First-principles data

DFT (LDA) predicts that a substitutional indium atom (In_Si) in diamond cubic silicon (substituted fraction x = 1/32) (remark: doubtful: it includes the strain energy of another functional's geometry) has a substitution energy E_sub of 1.22 eV.
rev-vdW-DF2 predicts that a gallium-for-tin substitution (Ga_Sn) in ZrSnTe4 (#164) (substituted fraction x = 1/4) has a substitution energy E_sub of 0.04 eV.
DFT-PBEsol gives an iron-for-molybdenum substitution (Fe_Mo) (site 1 of 2) in MoSiC2 (#156) (substituted fraction x = 1/8) a substitution energy E_sub of 0.35 eV.
DFT (r2SCAN) gives a barium-for-potassium substitution (Ba_K) in KCuH3 (#140) (substituted fraction x = 1/8) (remark: doubtful) a substitution energy E_sub of -1.66 eV.
MACE-MPA-0 (machine-learned potential) predicts that a copper-for-magnesium substitution (Cu_Mg) in ordered Mg0.25Cd0.75S (#160) (substituted fraction x = 1/4) has a substitution energy E_sub of 2.71 eV.
DFT-PBE gives a lead-for-indium substitution (Pb_In) (next to 1 As and 3 P) in In2AlPAs2 (#156) (substituted fraction x = 1/8) a substitution energy E_sub of 1.28 eV.
MACE-MPA-0+D3(BJ) (machine-learned potential) predicts that Ge substituting for N (site 2 of 2) in In3NP2 (Pm) (1 in 4) has a substitution energy E_sub of 0.53 eV.
MACE-MPA-0 (machine-learned potential) gives an oxygen-for-nitrogen substitution (O_N) (site 4 of 4) in ordered Ge1.5Si1.5N4 (#44) (substituted fraction x = 1/16) a substitution energy E_sub of -1.74 eV.
DFT-PBEsol gives P substituting for As in InAlAsSb (R3m) (1 in 7) a substitution energy E_sub of 0.05 eV.
DFT-PBEsol predicts that a silver-for-palladium substitution (Ag_Pd) in C15 SrPd2 (substituted fraction x = 1/16) has a substitution energy E_sub of 0.49 eV.
DFT-PBEsol predicts that a cadmium-for-scandium substitution (Cd_Sc) (site 1 of 2) in Sc2In3GaN6 (#99) (substituted fraction x = 1/8) (remark: doubtful: it includes the strain energy of another functional's geometry) has a substitution energy E_sub of 5.76 eV.
DFT (r2SCAN) gives an antimony-for-tungsten substitution (Sb_W) in NbWO4 (#187) (doped at 1 in 4, biaxially strained by +1.5% in the (0001) plane) (remark: doubtful: it includes the strain energy of another functional's geometry) a substitution energy E_sub of 5.97 eV.